* SnSO (No. 74): DFT-HSE06 (remark: doubtful: the cell and its end members may not have kept one structure) SnS2–SnO2 mixing energy (Fd-3m endmembers as reference) 27.62 meV/atom